Calculated properties

| compound | method | remark | result |
|---|---|---|---|
| gas-phase reaction [In(NEt2)]2 → 2 In(NEt2) | ωB97M(2)//PBE0-D3(BJ) | not checked against measurements | 298 K dissociation enthalpy 107.7 kJ/mol |
| gas-phase reaction [CaMe2]2 → 2 CaMe2 | PBE0-D3(BJ) | not checked against measurements | 298 K dissociation enthalpy 215.2 kJ/mol; entropy of reaction, ΔS_rxn (T = 298 K, P = 1 bar) 175 J/(mol K) |
| gas-phase reaction [LaCl3]2 → 2 LaCl3 | CCSD(T)//PBE0-D3(BJ) | not checked against measurements | 298 K dissociation enthalpy 205.8 kJ/mol |
| gas-phase reaction [InMe2(SH)]2 → 2 InMe2(SH) | ωB97M(2)//PBE0-D3(BJ) | not checked against measurements | 298 K dissociation enthalpy 141.6 kJ/mol |
| gas-phase reaction [VBr4]2 → 2 VBr4 | PBE0-D3(BJ) | not checked against measurements; a ground state's spin is unsure; the dimer is a loose pair | 298 K dissociation enthalpy 17.0 kJ/mol; entropy of reaction, ΔS_rxn (T = 298 K, P = 1 bar) 168 J/(mol K) |
| gas-phase reaction [BMe2(OAc)]2 → 2 BMe2(OAc) | CCSD(T)//PBE0-D3(BJ) | not checked against measurements | 298 K dissociation enthalpy 58.0 kJ/mol |
| gas-phase reaction [CdH2]2 → 2 CdH2 | PBE0-D3(BJ) | not checked against measurements; the dimer is a loose pair | 298 K dissociation enthalpy 27.8 kJ/mol; entropy of reaction, ΔS_rxn (T = 298 K, P = 1 bar) 99 J/(mol K) |
| gas-phase reaction [Sb(OtBu)3]2 → 2 Sb(OtBu)3 | ωB97M-V//PBE0-D3(BJ) | not checked against measurements; the dimer is a loose pair | 298 K dissociation enthalpy 43.4 kJ/mol; free energy change ΔG for the reaction at 298 K, 1 bar -20 kJ/mol; free energy change ΔG for the reaction at 500 K, 1 bar -67 kJ/mol; free energy change ΔG for the reaction at 700 K, 1 bar -114 kJ/mol |
| gas-phase reaction [ZnH(NMe2)]2 → 2 ZnH(NMe2) | ωB97M(2)//PBE0-D3(BJ) | not checked against measurements | 298 K dissociation enthalpy 141.7 kJ/mol |
| gas-phase reaction [Lu(OH)3]2 → 2 Lu(OH)3 | PBE0-D3(BJ) | not checked against measurements | 298 K dissociation enthalpy 285.2 kJ/mol; entropy of reaction, ΔS_rxn (T = 298 K, P = 1 bar) 176 J/(mol K) |
| the gas-phase reaction [Zr(SMe)4]2 → 2 Zr(SMe)4 | PBE0-D3(BJ) | not checked against measurements | 298 K dissociation enthalpy 200.2 kJ/mol; entropy of reaction, ΔS_rxn (T = 298 K, P = 1 bar) 276 J/(mol K) |
| gas-phase reaction [PbBr2]2 → 2 PbBr2 | CCSD(T)//PBE0-D3(BJ) | not checked against measurements | 298 K dissociation enthalpy 122.2 kJ/mol |